Calculated properties

Within HSE06, a silicon-site vacancy next to nitrogen replacing silicon in 4H-carborundum [P63mc, hexagonal] (at the lowest point of the migration energy curve) (remark: the supercell may bias an open shell's anisotropy; not checked against measurements) is found to have a lowest principal value of the elastic dipole tensor for q = -2, EF = E_VBM (positive = expansive) of -21.3 eV, a P2 (principal elastic dipole components ordered P1 ≤ P2 ≤ P3, positive = expansive), q = -2, EF = E_VBM of -9.9 eV and a largest principal value of the elastic dipole tensor in charge state -2 with the Fermi level at the VBM (positive for lattice expansion) of -6.7 eV.